Calculations on hydroxylated anatase TiO2(001), with 4.7 terminal OH per nm², after adsorbing 1.6 HCl per nm² (1.28 nm² cell) with RPBE//r²SCAN+rVV10 yield a shift of the vacuum level from the unmodified surface (against the potential deep in the slab) of -0.10 eV.

With rev-vdW-DF2//r²SCAN+rVV10, we obtain for H-terminated Si(100)-(2×1), one H per dimer atom, after substituting Cl for 0.8 H per nm² (surface area of 1.18 nm² per cell) (remark: r2SCAN+rVV10 missed its lab check on level shifts) a shift of the vacuum level from the unmodified surface (against the potential deep in the slab) of 0.20 eV.

Calculations on a rearranged configuration of clean monoclinic HfO2(001) after HF adsorption at 0.9 molecules/nm² (surface area of 1.05 nm² per cell) with r²SCAN+rVV10 yield a shift of the vacuum level from the unmodified surface (against the potential deep in the slab) of 0.02 eV.

Calculations on initially bare α-Al2O3(0001), after adsorbing 10.2 HCl per nm² (1.37 nm² cell) with rev-vdW-DF2//r²SCAN+rVV10 (remark: a rebuilt layer, which a real surface needn't reach) yield a shift of the vacuum level from the unmodified surface (against the potential deep in the slab) of 1.87 eV.

Calculations on an initially bare wurtzite ZnO(10-10) slab with 4.5 adsorbed HBr per nm² (surface area of 1.34 nm² per cell) with RPBE//r²SCAN+rVV10 yield a shift of the vacuum level from the unmodified surface (against the potential deep in the slab) of 1.07 eV.